According to EAM (force field), monoclinic intermetallic Fe₂Pt₂Ni₃ (C2/m) has a bulk modulus of 192 GPa.